DFT results

Q: What does DFT-HSE06 give for the (100) surface of Zr2Pt2Ga (space group C2/c) (8.8 Å film) (remark: doubtful: it includes the strain energy of another functional's geometry)?
A: The specific surface energy is 1.97 J/m^2.

Task: estimate the DFT-HSE06 result for Cu5Pd3 (space group Cmmm, No. 65).
Answer: calculated electronic band gap 0.00 eV

Q: What does HLE17 give for NaRbO(100) surface (space group P4/nmm, No. 129) (film thickness 4.0 Å)?
A: The E_vac − E_CBM is 1.17 eV.

Task: estimate the rev-vdW-DF2 result for arsenic incorporated on the germanium sublattice (AsGe) (9-fold site) in Sr5Ge3 (space group I4/mcm, No. 140) (substituted fraction x = 1/12) (remark: doubtful: it includes the strain energy of another functional's geometry).
Answer: energy of substitution -1.21 eV

Q: What does DFT-PBEsol give for a slab model of the (100) surface of TiGeO4 (ca. 9 Å thick, in the ordered crystal's own setting, outermost Ti sites occupied by Nb) (remark: doubtful)?
A: The WF is 4.51 eV.

Q: What does SG4 give for palladium incorporated on the indium sublattice (PdIn) in L12 InAg3 (substituted fraction x = 1/8) (remark: doubtful)?
A: The energy of substitution is -0.07 eV.

Q: What does DFT-HSE06 give for potassium incorporated on the bismuth sublattice (KBi) in rhombohedral FeBiO3 (space group R3c, No. 161) (substituted fraction x = 1/8)?
A: The calculated max. energy gap near EF is 1.494 eV, the calculated energy separation between the highest filled and lowest empty states is 1.494 eV, the total magnetic moment per cell is 2 μB and the maximum local spin moment is 4.120 μB.

Q: What does DFT-r2SCAN give for Ag2PdY3(11-20) surface (space group P-3m1, No. 164) (film thickness 10.0 Å)?
A: The WF is 3.25 eV.